DFT results

AlMeCl2 adsorbed on bare monoclinic ZrO2(-111), coverage 0.75 per nm², intact / RPBE-D3//r2SCAN+rVV10 (remark: not checked against measurements; counts from the monomer, though the vapour can be largely dimers) / E_ad (negative values indicate attraction to the surface) -2.70 eV
a single Pt adatom on Ru(0001), with a full layer of H in fcc hollows / r2SCAN+rVV10 (remark: this method missed its lab check on metal adatoms; a lower site may have been missed; the adatom is metastable, as it's lower once it enters or rearranges the surface) / adsorption energy relative to the free atom (negative = bound) -4.224 eV
gas-phase reaction Zn(NMe2)2 + H2S → Zn(NMe2)(SH) + HNMe2 / PBE0-D3(BJ) (remark: not checked against measurements; the reactants first form a complex; the barrier from the reactants' complex may be much higher) / enthalpy of activation at 298 K (one step, relative to separated reactants) -23.6 kJ mol⁻¹ / Eyring activation entropy of one step at 298 K and 1 bar, with separated reactants as reference -141 J/(mol K)
amorphous InGaZnO4 (cooled at 270 K/ps), O atom (bonded to 1 In, 1 Ga and 1 Zn; 2.60 Å from the defect) at interstitial H (charge -1; as a hydroxyl; nearest metals Ga at 2.5 Å, Zn at 2.6 Å, Ga at 2.6 Å, In at 2.8 Å and Ga at 3.0 Å) / LAK on r2SCAN geometries (remark: such values missed their lab check; a learned potential made the glass; metals trap two of the electrons, and in HSE06 such forms are almost never as stable as charge +1; includes a lasting rearrangement of the glass) / nuclear quadrupole coupling constant C_Q of ¹⁷O 4.73 MHz
5-layer stack of WSe2 in AbA BcB CbC BaB AbA stacking, stacking listed bottom to top, anions in uppercase / HSE06 on r2SCAN+rVV10 geometries (remark: not checked against measurements) / absolute Γ-point VBM position (referenced to the vacuum above) -5.272 eV / layer-projected weight of the valence band maximum (VBM) on layer 1 from the bottom 3 % / layer-projected weight of the valence band maximum (VBM) on layer 2 from the bottom 16 % / layer-projected weight of the valence band maximum (VBM) on layer 3 from the bottom 35 % / layer-projected weight of the valence band maximum (VBM) on layer 4 from the bottom 36 % / layer-projected weight of the valence band maximum (VBM) on layer 5 from the bottom 10 %
amorphous Si3N4 with 4.3 NH2 and 4.3 NH per nm², reaction N-H* + Ru(EtCp)2 → N-Ru(EtCp)* + EtCpH (Ru(EtCp)2 = bis(ethylcyclopentadienyl)ruthenium) at a full inhibitor layer of acetylacetone (enol) (bound by Hacac + NH2* → C5H7O2* + NH3; 3.4 per nm²), 1.16 nm² cell, gas at 10 Pa / transition-state theory on HSE06-D3(BJ)//r2SCAN+rVV10 (remark: not checked against measurements; from a constrained structure, not a true saddle; its edge-sharing tetrahedra may be unusually reactive; one patch of a glass that a learned potential made; the final products' energy is unknown; the slab has a lower form; with estimated vibrations) / log₁₀ of the net reaction rate per surface site (s⁻¹) at 150 °C, side reactions ignored -72.0 / log₁₀ of the net reaction rate per surface site (s⁻¹) at 250 °C, side reactions ignored -58.5 / log₁₀ of the net reaction rate per surface site (s⁻¹) at 350 °C, side reactions ignored -49.4
amorphous Al2O3 with 7.2 OH per nm², intact adsorbed AlHMe2, coverage 0.90 per nm² / r2SCAN on r2SCAN+rVV10 geometries (remark: one small patch, and a learned potential made the glass; the surface is metastable, as it has a lower form; a bond of the surface opens) / vacuum-level shift upon adsorption (vs. the adsorbate-free surface) 0.11 eV
Heusler CuAuZn₂, cell and coordinates from the r²SCAN meta-GGA / LAK + Boltzmann transport with a constant mean free path (remark: the same calculation in r2SCAN missed its lab check; the lattice has imaginary phonons at 295 K in one or more functionals) / Hall carrier density at 295 K from the absolute value of the average Hall coefficient 12.2 ×10²² cm⁻³ / ratio of Hall mobility to mean free path (in nm) at 295 K 0.632 cm² V⁻¹ s⁻¹
reaction Mo(CH2CHCH2)Cp(CO)2* → MoCp(CO)2* + CH2CHCH2* on Mo(111) / RPBE//rev-vdW-DF2 (remark: this method puts whole depositions too far uphill) / ΔE_rxn (species adsorbed separately) -1.53 eV
Cu₂O(100) with 5.6 bridging OH/nm² (model of native copper oxide), reaction O-[C4H12NSi]* + HfCl4 → O-HfCl3* + [C4H12NSi]Cl at a full inhibitor layer of bis(dimethylamino)dimethylsilane (bound by SiMe2(NMe2)2 + H* → SiC4H12N* + C2H7N; 1.4 per nm²), 1.43 nm² surface unit cell / r2SCAN+rVV10 / Bader charge of the reacting O atom at the transition state -1.24 e / Bader charge of the reacting Si atom at the transition state 2.88 e / Bader charge of the reacting Hf atom at the transition state 2.52 e / Bader charge of the reacting Cl atom at the transition state -0.74 e
Ag at the fcc Cu Σ5 (210)[001] symmetric tilt GB, Cu-site substitution, d = 1.7 Å from the GB plane, GB area per solute 0.86 nm² / DFT-r2SCAN (remark: this method missed its lab check) / ΔE_seg (bulk Cu substitutional reference, negative = exothermic segregation) -0.37 eV
amorphous mixed oxide of indium, gallium and zinc in the atomic proportions 4:1:1, O atom (bonded to 2 In and 2 Ga; to 1 In and 2 Ga without the defect; 2.67 Å from the defect) at an O vacancy holding two H (charge 0; as two H on metals; the missing O was bonded to 3 In and 1 Ga; nearest metals In at 2.2 Å, In at 2.2 Å, In at 2.2 Å, Ga at 2.3 Å and In at 3.1 Å) / DFT-r2SCAN (remark: not checked against measurements; a learned potential made the glass; with the core hole its sign may differ) / initial-state oxygen 1s core-electron binding energy minus its mean value in the film without defects 0.20 eV / initial-state ΔBE(O 1s) vs. the same atom without the defect -0.23 eV
AlMe3 adsorbed on hydroxylated monoclinic HfO2(-111), with 2.3 terminal OH and 2.3 bridging OH per nm², undissociated, 0.76 molecules/nm² / rev-vdW-DF2//r2SCAN+rVV10 (remark: not checked against measurements) / energy of adsorption from one-half of an isolated hexamethyldialuminum molecule -1.21 eV
CF₃CHO* → CF₃CO* + H* on Ir(111) / harmonic transition-state theory on r2SCAN+rVV10//rev-vdW-DF2 (remark: the same calculation in rev-vdW-DF2 missed its lab check on barriers; the saddle is mainly another motion than the bond's breaking) / log10 of the forward rate coefficient in s⁻¹ at 200 °C 10.7 / log10 of the forward rate coefficient in s⁻¹ at 300 °C 11.0 / log10 of the forward rate coefficient in s⁻¹ at 400 °C 11.2 / log10 of the reverse reaction rate per site in s⁻¹ at unit coverages and 300 °C 4.5 / log10 of the reaction probability per incident gas molecule at 300 °C 0.0
Al-rich planar antiphase boundary with habit plane (1 0 0) and shift vector 1/2[1 1̄ 1] in IrAl with the CsCl structure / PBEsol + Landauer transport (remark: the same calculation in r2SCAN missed its lab check on pure metals' clean boundaries) / RA 2.07 fΩ m² / mean electron reflection probability 41.6 % / conductance per area from the Landauer formula 0.2008 ×10¹⁵ S/m²
amorphous SiO2 with 4.1 Si-CH3 per nm², surface C atom (bonded to 3 H, and to C of the adsorbate; 0.1 Å above the adsorbate-free surface's top heavy atom) beside reacted CO2 (turned into C2H3O2 (with CH3 from the slab, on Si)), coverage 0.69 per nm² / PBEsol ΔSCF on r2SCAN+rVV10 geometries (remark: its lab check passed, but had no case like this; one small patch, and a learned potential made the glass; other products may be lower) / C 1s binding energy (referenced to the vacuum level of the adsorbate-free surface, calibrated to one measured line) 290.02 eV
Σ3 (11-1)/(-1-15)[1-10] asymmetric tilt grain boundary in rock-salt HfN / r2SCAN + Landauer transport (remark: this method missed its lab check on pure metals' clean boundaries; may not be converged) / RA 1.82 fΩ m² / average electron reflection coefficient, incident from the (111̄) grain 68.8 % / average electron reflection coefficient, incident from the (1̄1̄5) grain 66.3 % / conductance per area from the Landauer formula 0.3708 ×10¹⁵ S/m²
pristine AlN (101̄0) facet, P atom (bonded to 3 H, and to Al of the surface) of intact adsorbed PH3, surface coverage 1.08 nm⁻² / PBEsol ΔSCF on r2SCAN+rVV10 geometries (remark: its lab check passed, but had no case like this) / P 2p3/2 binding energy (referenced to the vacuum level of the adsorbate-free surface, calibrated to one measured line) 136.61 eV
gaseous Rh(acac)(CO), name: (acetylacetonato)(carbonyl)rhodium / r2SCAN-D4//ωB97X-D3(BJ) (remark: not checked against measurements) / vertical ionization energy 7.53 eV / adiabatic ionization potential 7.48 eV / vertical electron affinity (VEA) 1.24 eV / EA_adiab 1.60 eV / vertical detachment energy of the anion 2.22 eV
single gas-phase pair of neutral V atoms, lowest-energy state found, with respect to the isolated atoms / scalar-relativistic MP2 (remark: not checked against measurements; far from CCSD(T), as second order isn't enough) / energy relative to the separated atoms at R = 1.6 Å -14.18 eV
wurtzite Al₀.₆₇Sc₀.₃₃N doped with Ti (18.8% of cation sites), charge-compensated by cation vacancies (6.25% of cation sites), zero stress, one Al₂₀Sc₁₆Ti₉N₄₈ special quasirandom structure (SQS) / DFT-r2SCAN (remark: the same calculation in r2SCAN+rVV10 missed its lab check) / electromechanical coupling coefficient k_t² 46.5 %
bare W(110), reaction Ru(PhEt)(Et-chd) → Ru(PhEt)* + Et-chd* (Ru(PhEt)(Et-chd) = (1-ethyl-1,4-cyclohexadiene)(ethylbenzene)ruthenium), 1.13 nm² cell, gas at 10 Pa / transition-state theory on rev-vdW-DF2//r2SCAN+rVV10 (remark: this method missed its lab check on sticking probabilities; crowded by its periodic images; from a constrained structure, not a true saddle; the adsorbed molecule has a nearly broken bond; with estimated vibrations) / log₁₀ of the net reaction rate per surface site (s⁻¹) at 150 °C, side reactions ignored 4.1 / log₁₀ of the net reaction rate per surface site (s⁻¹) at 250 °C, side reactions ignored 4.1 / log₁₀ of the net reaction rate per surface site (s⁻¹) at 350 °C, side reactions ignored 4.1 / log₁₀ of the net reaction rate per surface site (s⁻¹) at 450 °C, side reactions ignored 4.0
the gas-phase dissociation GaMe2(SiCl3)⁻ → GaMe(SiCl3) + CH3⁻ / ωB97M-V//ωB97X-D3(BJ) (remark: not checked against measurements) / dissociation energy (T = 0 K) 4.17 eV
gaseous Ru(CO)2(tBu-dad), name: dicarbonyl(1,4-di-tert-butyl-1,4-diazabutadiene)ruthenium / ωB97M-V//ωB97X-D3(BJ) (remark: not checked against measurements; a ground state's spin is unsure) / EA_adiab 1.67 eV